r2SCAN gives VCo4Zn3 [P4/mmm] a volume per atom of 11.7 Å^3/atom.

r²SCAN+rVV10 gives CaAs2P [P-1] a volume per atom of 22.0 Å^3/atom.

r2SCAN predicts that BaGeWO6 [P312] has a volume per atom of 14.6 Å^3/atom.

r2SCAN gives LaNiAl6 [P4/mmm] a volume per atom of 18.6 Å^3/atom.